Calculated properties

formula & space group & system & method & remark & substitutional energy [eV] \\
\hline
P3 Pr1 Zn3 & P6₃/mmc & Ga at the Zn position (Ga(Zn)) (3-fold site), on 1 of 18 sublattice sites & DFT-PBEsol & doubtful & 0.01 \\
ordered AlAs₀.₅Sb₀.₅ & Cm & Sn at the Sb position (Sn(Sb)) (site 1 of 3), on 1 of 8 sublattice sites & PET-MAD-S 1.6 (machine-learned potential) & - & 0.58 \\
skutterudite LaRu₄As₁₂ & - & Pt at the Ru position (Pt(Ru)), on 1 of 8 sublattice sites & rev-vdW-DF2 & doubtful: it includes the strain energy of another functional's geometry & -0.94 \\
Sr2Pd4Zn5 & Fmmm & Mg substituting for Zn (site 3 of 3), 1 in 15 & DFT-PBEsol & - & 0.27 \\
Heusler HfCo₂Sn & Fm-3m & Pd at the Co position (Pd(Co)), on 1 of 16 sublattice sites & hybrid DFT (HSE06) & doubtful: it includes the strain energy of another functional's geometry & -1.06 \\
Ir1 Sn1 & P-3m1 & Co at the Ir position (Co(Ir)), on 1 of 18 sublattice sites & DFT-PBEsol & - & 0.38 \\
Bi1 In1 N2 Ti4 & P-6m2 & P at the N position (P(N)), on 1 of 8 sublattice sites & r2SCAN+rVV10 & - & 2.02 \\
Ba1 K1 O6 Ta2 & I4/mmm & C at the O position (C(O)), on 1 of 18 sublattice sites & DFT (r2SCAN) & - & 6.16 \\